4Hb-TaSe2
functional: rev-vdW-DF2
near-Fermi-level density of states (DOS, window half-width ≈ 0.4 eV): 0.555 states/eV per atom

NbV2TiO8 (space group #10)
functional: LAK
near-Fermi-level density of states (DOS, window half-width ≈ 0.4 eV): 0.282 states/eV per atom
spin polarization around the Fermi energy: 97.37 %
largest atomic spin magnetic moment: 1.405 μ_B

Ir5Al6 (space group Immm)
functional: r²SCAN
near-Fermi-level density of states (DOS, window half-width ≈ 0.4 eV): 0.241 states/eV per atom

Ga2ZnMgBa (space group #22)
functional: PBEsol
near-Fermi-level density of states (DOS, window half-width ≈ 0.4 eV): 0.459 states/eV per atom
ΔE relative to the I-4m2 configuration: -5.600 meV/atom

GaCu9Sc2 (space group #123)
functional: PBEsol+SOC
near-Fermi-level density of states (DOS, window half-width ≈ 0.4 eV): 0.554 states/eV per atom

ordered Hf0.25Ti0.75Se2 (space group #12)
functional: PBEsol
near-Fermi-level density of states (DOS, window half-width ≈ 0.4 eV): 0.299 states/eV per atom

AgPtCa4 (space group #15), +1.6% biaxial strain in the (001) plane
functional: vdW-DF
near-Fermi-level density of states (DOS, window half-width ≈ 0.4 eV): 0.641 states/eV per atom

ordered Ba0.5Ca1.5Rh3Cu (space group #160), -2.4% uniaxial strain along [0001]
functional: optB88-vdW
near-Fermi-level density of states (DOS, window half-width ≈ 0.4 eV): 0.928 states/eV per atom

Ru3WNb2Ti2 (space group #99), P4mm order with 33% unlike pairs
functional: r²SCAN
near-Fermi-level density of states (DOS, window half-width ≈ 0.4 eV): 0.540 states/eV per atom
energy measured from that of the P4mm ordering with an unlike-pair fraction of 17%: -12.14 meV/atom

TaNbAu6Zn4 (space group P4/mmm), at 5 GPa
functional: r²SCAN
near-Fermi-level density of states (DOS, window half-width ≈ 0.4 eV): 0.380 states/eV per atom

Sn8PdAgNi4 (space group #12), -3% biaxial strain in the (001) plane, other dimensions held
functional: vdW-DF-cx
near-Fermi-level density of states (DOS, window half-width ≈ 0.4 eV): 0.330 states/eV per atom

C12H12Br4CuN2 (space group #2), -0.8% biaxial strain in the (100) plane
functional: r²SCAN+D3(BJ)
remark: doubtful: a missing or small moment may come from starting with too little spin, or none
near-Fermi-level density of states (DOS, window half-width ≈ 0.4 eV): 0.088 states/eV per atom

Pt3Pd3Ge8 (space group #6), Pm order with 50% unlike pairs
functional: r²SCAN
near-Fermi-level density of states (DOS, window half-width ≈ 0.4 eV): 0.335 states/eV per atom
energy measured from that of the P2/m ordering with an unlike-pair fraction of 100%: 1.298 meV/atom

Pd9Co2Mg (space group #139)
functional: PBEsol
near-Fermi-level density of states (DOS, window half-width ≈ 0.4 eV): 1.256 states/eV per atom
spin polarization around the Fermi energy: -44.84 %
largest atomic spin magnetic moment: 2.053 μ_B

WTa3As4 (space group #8)
functional: TM
near-Fermi-level density of states (DOS, window half-width ≈ 0.4 eV): 0.413 states/eV per atom

Ag2Pt9Cr (space group #123)
functional: HSE06
near-Fermi-level density of states (DOS, window half-width ≈ 0.4 eV): 0.609 states/eV per atom
spin polarization around the Fermi energy: 6.59 %
largest atomic spin magnetic moment: 3.208 μ_B

La8Sb3As2S3 (space group #12)
functional: HSE06
near-Fermi-level density of states (DOS, window half-width ≈ 0.4 eV): 0.301 states/eV per atom

Ni3CoPd2Ir2Si4 (space group #42), +0.75% shear strain between [010] and [100]
functional: r²SCAN
near-Fermi-level density of states (DOS, window half-width ≈ 0.4 eV): 0.487 states/eV per atom
elastic strain energy: 0.237 meV/atom
shear stress σ_s: 0.817 GPa

LuPdAl (space group Pnma), +3% uniaxial strain along [001], other dimensions held
functional: HISS
near-Fermi-level density of states (DOS, window half-width ≈ 0.4 eV): 0.331 states/eV per atom
elastic strain energy: 7.105 meV/atom
σ_uniaxial (tensile > 0): 3.860 GPa

In3Al5N7P (space group P3m1)
functional: BEEF-vdW
near-Fermi-level density of states (DOS, window half-width ≈ 0.4 eV): 0.123 states/eV per atom

SnFeLaN (space group #129), spins ferromagnetic
functional: r²SCAN
near-Fermi-level density of states (DOS, window half-width ≈ 0.4 eV): 0.317 states/eV per atom
spin polarization around the Fermi energy: -13.26 %
largest atomic spin magnetic moment: 2.695 μ_B

Al3Pt5 (space group #55)
functional: LDA
near-Fermi-level density of states (DOS, window half-width ≈ 0.4 eV): 0.290 states/eV per atom

Pb2Sn2MgCdTe6 (space group C2)
functional: revTPSS
near-Fermi-level density of states (DOS, window half-width ≈ 0.4 eV): 0.123 states/eV per atom

Ga6As3Sb2Bi (space group #12)
functional: PBEsol
near-Fermi-level density of states (DOS, window half-width ≈ 0.4 eV): 0.448 states/eV per atom